DFT results

Formula	Space group	Functional	r.m.s. velocity on the Fermi surface [10⁵ m/s]	ω<sub>p</sub> (E ∥ a) [eV]	ω<sub>p</sub> (E ∥ b) [eV]	c-axis plasma frequency [eV]
L12 Ni<sub>3</sub>Si	-	r2SCAN	1.66	1.96	1.96	1.96
monoclinic Ag-Au-In compound Ag<sub>2</sub>Au<sub>2</sub>In	No. 15	r2SCAN	10.83	7.57	6.86	6.75
SrMg2Pd	Cmcm	r2SCAN	5.61	4.26	3.17	5.50
rhombohedral Ta-Be compound TaBe<sub>3</sub>	No. 166	r2SCAN	4.62	3.74	3.74	3.21
CrRu3	P63/mmc	r2SCAN	4.05	4.64	4.64	5.70
hexagonal Ti<sub>5</sub>Si<sub>3</sub>N	No. 193	r2SCAN	2.82	2.28	2.28	3.07
cubic zirconium zinc nitride Zr<sub>3</sub>Zn<sub>3</sub>N	No. 227	r2SCAN	2.10	1.92	1.92	1.92
tetragonal palladium indium phosphide Pd<sub>5</sub>InP	No. 123	r2SCAN	6.71	3.15	3.15	3.83
tetragonal copper gallium phosphide Cu<sub>5</sub>GaP	No. 123	r2SCAN	8.36	6.61	6.61	6.13
monoclinic niobium sulfide Nb<sub>2</sub>S	No. 12	r2SCAN	2.92	2.77	2.67	2.45
hexagonal calcium gold phosphide CaAuP	No. 194	r2SCAN	5.10	1.47	1.47	0.49
hexagonal vanadium gallium nitride V<sub>2</sub>GaN	No. 194	r2SCAN	2.24	3.10	3.10	1.94